First-principles data

[DFT (PBEsol)] Cd1 Mg1 Te2 (space group R3m) (remark: without LO-TO splitting): top zone-centre optical mode = 249 cm-1
[DFT (PBE)] GaBCO, sheet (remark: without LO-TO splitting): top zone-centre optical mode = 978 cm-1
[PET-MAD-S 1.6 (machine-learned potential)] As2 Ga3 P1 (space group P3m1), +1.5% biaxial strain in the (0001) plane, other dimensions held (remark: without LO-TO splitting): top zone-centre optical mode = 342 cm-1
[DFT (PBE)] Sn3N4 (space group P31c) (remark: without LO-TO splitting): top zone-centre optical mode = 728 cm-1